DFT results

Within r2SCAN+rVV10, bis(ethylbenzene)molybdenum adsorbed on a full inhibitor layer of butanethiol (bound by BuSH → C4H9S* + ½ H2; 5.6 per nm²) on bare TiN(100) (1.78 nm² cell) (remark: its electronic state is in doubt; the reference layer relaxed to a lower form) is found to have a d$_{min}$(H_molecule–C_inhibitor) of 2.68 Å, a precursor Mo height above the top non-hydrogen atom of the undisturbed layer of 4.5 Å and a Bader charge of the adsorbate of 0.17 e.
Bis(ethylbenzene)molybdenum adsorbed on a full inhibitor layer of butylphosphonic acid (bound by BuPO3H2 → PC4H10O3* + ½ H2; 5.4 per nm²) on bare W(110) (1.48 nm² cell) was studied in r2SCAN+rVV10, where its d$_{min}$(H_molecule–C_inhibitor) equals 2.59 Å, its precursor Mo height above the top non-hydrogen atom of the undisturbed layer equals 3.1 Å and its Bader charge of the adsorbate equals 0.01 e.